First-principles data

We ran rev-vdW-DF2 on a bilayer of GaSe-type GaInSe2 (Se-Ga-In-Se from the bottom) on SnSe2 midway between AbC AccA and AbC BaaB stacking (sites lettered from the bottom, anions in capitals, strained to a common lattice) (remark: not checked against measurements) and found that its potential step ΔV (upper minus lower vacuum) is -131.3 mV.